DFT results

When monoclinic AlNi (space group #12) (-3% biaxial strain parallel to (001)) is calculated with LDA, the density of states within about 0.2 eV of the Fermi level is 0.373 states/eV per atom.

We ran r2SCAN on cubic CdNbF6 (space group #225) (keeping the PbNbF6 lattice) (remark: doubtful: two programs disagree under PBEsol) and found that its density of states within about 0.2 eV of the Fermi level is 1.987 states/eV per atom.

When hexagonal TiPdSi (space group #186) is calculated with TPSS, the density of states within about 0.2 eV of the Fermi level is 0.378 states/eV per atom.

We ran r2SCAN+SOC on orthorhombic Rh5Al3 (space group #65) and found that its density of states within about 0.2 eV of the Fermi level is 0.547 states/eV per atom.

We ran LDA on tetragonal Sc5Rh4Cu (space group #123) and found that its density of states within about 0.2 eV of the Fermi level is 0.440 states/eV per atom.

When trigonal SrLaZn2Si2 (space group #164) (+1.5% biaxial strain parallel to (0001)) is calculated with PBEsol, the density of states within about 0.2 eV of the Fermi level is 0.425 states/eV per atom, the energy relative to the unstrained cell is 4.557 meV/atom and the mean in-plane stress, positive in tension is 2.234 GPa.

When tetragonal Ba2Au3Pb4As (space group #115) (keeping the Ba2Au3Sn4As lattice) is calculated with r2SCAN+SOC, the density of states within about 0.2 eV of the Fermi level is 0.389 states/eV per atom.

We ran BEEF-vdW on trigonal HfPd2Te3Se3 (space group #156) and found that its density of states within about 0.2 eV of the Fermi level is 0.383 states/eV per atom.

We ran LDA on WRe2S4Se2 (space group P-6m2) and found that its density of states within about 0.2 eV of the Fermi level is 0.653 states/eV per atom.

When tetragonal BaLa4Y4 (space group #139) (keeping the BaEu4Y4 lattice) is calculated with PBEsol, the density of states within about 0.2 eV of the Fermi level is 1.552 states/eV per atom, the shear modulus (Hill average) is 18.93 GPa, the Young's modulus (Hill average) is 46.43 GPa, the elastic constant C11 is 57.29 GPa, the elastic constant C12 is 3.97 GPa and the elastic constant C13 is 21.65 GPa.

We ran PBEsol on CdGa2HfO6 (space group P-6m2) and found that its density of states within about 0.2 eV of the Fermi level is 0.103 states/eV per atom.

We ran r2SCAN-L on tetragonal ScPt2Ag (space group #123) and found that its density of states within about 0.2 eV of the Fermi level is 0.179 states/eV per atom and its mean Fermi velocity is 5.266 10⁵ m/s.

We ran PBEsol on L12-ordered CoNi3 (remark: doubtful) and found that its density of states within about 0.2 eV of the Fermi level is 1.510 states/eV per atom and its mean Fermi velocity is 2.096 10⁵ m/s.

When tetragonal CaAgPb2 (space group #129) is calculated with HSE06 (remark: doubtful), the density of states within about 0.2 eV of the Fermi level is 0.433 states/eV per atom.

We ran PBEsol on orthorhombic MnFe2 (space group #69) (+1.6% biaxial strain parallel to (001)) and found that its density of states within about 0.2 eV of the Fermi level is 1.207 states/eV per atom, its mean Fermi velocity is 2.947 10⁵ m/s, its spin polarisation near the Fermi level is 48.32 %, its largest spin moment on one atom is 2.097 μB, its energy relative to the unstrained cell is 7.560 meV/atom and its mean in-plane stress, positive in tension is 6.676 GPa.

We ran PBEsol on tetragonal ZrPd5Ga (space group #123) (+2% strain along the [001] axis, no transverse cell relaxation) and found that its density of states within about 0.2 eV of the Fermi level is 0.185 states/eV per atom, its energy relative to the unstrained cell is 4.280 meV/atom and its uniaxial stress, positive in tension is 4.211 GPa.

We ran OFR2 on MnFe3PdNi3 (space group Imm2) and found that its density of states within about 0.2 eV of the Fermi level is 0.776 states/eV per atom, its spin polarisation near the Fermi level is -33.61 % and its largest spin moment on one atom is 3.210 μB.

When trigonal Zn2Al3 (space group #164) is calculated with WC, the density of states within about 0.2 eV of the Fermi level is 0.382 states/eV per atom.

When rhombohedral V3Cr3Ge2 (space group #155) (-1.6% biaxial strain parallel to (0001)) is calculated with PBEsol, the density of states within about 0.2 eV of the Fermi level is 0.469 states/eV per atom, the energy relative to the unstrained cell is 8.686 meV/atom and the mean in-plane stress, positive in tension is -7.327 GPa.

When SrAuZn2Ga (space group I4mm) is calculated with PBEsol, the density of states within about 0.2 eV of the Fermi level is 0.480 states/eV per atom.

When orthorhombic Ti2Co2Al (space group #71) is calculated with LDA, the density of states within about 0.2 eV of the Fermi level is 0.670 states/eV per atom.

We ran r2SCAN on cubic CoPt7 (space group #225) (-2% biaxial strain parallel to (001)) and found that its density of states within about 0.2 eV of the Fermi level is 0.968 states/eV per atom, its spin polarisation near the Fermi level is -15.52 %, its largest spin moment on one atom is 2.352 μB, its orbital moment of the most magnetic element is 0.037 μB, its energy relative to the unstrained cell is 12.77 meV/atom and its mean in-plane stress, positive in tension is -7.194 GPa.

We ran r2SCAN+rVV10 on monoclinic Ta5W2 (space group #12) and found that its density of states within about 0.2 eV of the Fermi level is 0.871 states/eV per atom.

When Cr3Ni (space group Pm-3n) is calculated with PBEsol+SOC, the density of states within about 0.2 eV of the Fermi level is 1.443 states/eV per atom.